Formula, Symmetry, Theory, Result
Y2Ni3AuSi4 (yttrium nickel gold silicide), "P-4m2, No. 115", r2SCAN, Vzz(Au) -5.85 ×10²¹ V/m²; η of the EFG at Au 0.00; magnitude of e²qQ/h at the Au site 77.4 MHz; max. NQR freq. (Au) 38.7 MHz
BaIrO3 (barium iridium oxide), "P63mc, No. 186", r2SCAN, Vzz(Ir) 26.2 ×10²¹ V/m²; η of the EFG at Ir 0.00
RhPt2Al4 intermetallic, "R-3m, No. 166", r2SCAN, Vzz(Pt) -3.62 ×10²¹ V/m²; η of the EFG at Pt 0.00
IrAg2Sn8 intermetallic, "P-1, No. 2", r2SCAN, Vzz(Ir) -6.87 ×10²¹ V/m²; η of the EFG at Ir 0.59; magnitude of e²qQ/h at the Ir site 136 MHz; max. NQR freq. (Ir) 71.5 MHz
Nb4AuSiC2, "P-6m2, No. 187", r2SCAN, Vzz(C) -0.09 ×10²¹ V/m²
IrPd3B2 (iridium palladium boride), "Pm, No. 6", r2SCAN, Vzz(Ir) -12.4 ×10²¹ V/m²; η of the EFG at Ir 0.30; magnitude of e²qQ/h at the Ir site 244 MHz; max. NQR freq. (Ir) 124 MHz
TlCuOsO5 (thallium copper osmium oxide), "C2/c, No. 15", r2SCAN+U, Vzz(Os) 25.8 ×10²¹ V/m²; η of the EFG at Os 0.21; magnitude of e²qQ/h at the Os site 536 MHz; max. NQR freq. (Os) 270 MHz
Ba2PtGa5, Cmcm, r2SCAN, Vzz(Pt) 40.4 ×10²¹ V/m²; η of the EFG at Pt 0.22
Na2SrIrO4 (sodium strontium iridium oxide), "I-4m2, No. 119", r2SCAN, Vzz(Ir) 56.3 ×10²¹ V/m²; η of the EFG at Ir 0.00
RhPt4Cu4 intermetallic, "I4/mmm, No. 139", r2SCAN, Vzz(Rh) -1.13 ×10²¹ V/m²; Vzz(Pt) 5.22 ×10²¹ V/m²; η of the EFG at Pt 0.55
Ta4Au2CN, P-3m1, r2SCAN, Vzz(Au) -41.1 ×10²¹ V/m²; η of the EFG at Au 0.00; magnitude of e²qQ/h at the Au site 543 MHz; max. NQR freq. (Au) 272 MHz; Vzz(C) 0.01 ×10²¹ V/m²
Ni2AuAl3 intermetallic, "P4/mmm, No. 123", r2SCAN, Vzz(Au) 3.59 ×10²¹ V/m²; η of the EFG at Au 0.00; magnitude of e²qQ/h at the Au site 47.5 MHz; max. NQR freq. (Au) 23.8 MHz
Ba8SrAu4 intermetallic, "C2/m, No. 12", r2SCAN, Vzz(Sr) 1.16 ×10²¹ V/m²; η of the EFG at Sr 0.43; magnitude of e²qQ/h at the Sr site 8.53 MHz; max. NQR freq. (Sr) 1.40 MHz
Pt6AuAl intermetallic, "P4/mmm, No. 123", r2SCAN, Vzz(Au) 2.88 ×10²¹ V/m²; η of the EFG at Au 0.00; magnitude of e²qQ/h at the Au site 38.1 MHz; max. NQR freq. (Au) 19.0 MHz
LaAuAl intermetallic, "P-6m2, No. 187", r2SCAN, Vzz(Au) 55.2 ×10²¹ V/m²; η of the EFG at Au 0.00; magnitude of e²qQ/h at the Au site 730 MHz; max. NQR freq. (Au) 365 MHz
MgIrO4 (magnesium iridium oxide), "Pnc2, No. 30", r2SCAN, Vzz(Ir) -32.3 ×10²¹ V/m²; η of the EFG at Ir 0.10
V3AuN, Cmmm, r2SCAN, Vzz(Au) 7.13 ×10²¹ V/m²; η of the EFG at Au 0.90; magnitude of e²qQ/h at the Au site 94.4 MHz; max. NQR freq. (Au) 53.2 MHz
BaAuSb (barium gold antimonide), "P-6m2, No. 187", r2SCAN+rVV10, Vzz(Au) 44.6 ×10²¹ V/m²; η of the EFG at Au 0.00
Ba5Au2Ga2 intermetallic, "Cmce, No. 64", r2SCAN, Vzz(Au) 14.7 ×10²¹ V/m²; η of the EFG at Au 0.55; magnitude of e²qQ/h at the Au site 194 MHz; max. NQR freq. (Au) 102 MHz
Pb2AuI7 (lead gold iodide), "P-1, No. 2", r2SCAN+rVV10, Vzz(Au) 3.98 ×10²¹ V/m²; η of the EFG at Au 0.50; magnitude of e²qQ/h at the Au site 52.6 MHz; max. NQR freq. (Au) 27.4 MHz
ZrIrSi (zirconium iridium silicide), "Pnma, No. 62", r2SCAN, Vzz(Ir) -10.1 ×10²¹ V/m²; η of the EFG at Ir 0.66
CuAuZn6 intermetallic, "P-1, No. 2", r2SCAN, Vzz(Au) 15.7 ×10²¹ V/m²; η of the EFG at Au 0.01
PtTe2 (platinum telluride), "R-3m, No. 166", r2SCAN+rVV10, Vzz(Pt) 8.14 ×10²¹ V/m²; η of the EFG at Pt 0.00
Mg3HfPt2 intermetallic, "Pmc21, No. 26", r2SCAN, Vzz(Hf) 10.2 ×10²¹ V/m²; η of the EFG at Hf 0.67; magnitude of e²qQ/h at the Hf site 832 MHz; max. NQR freq. (Hf) 170 MHz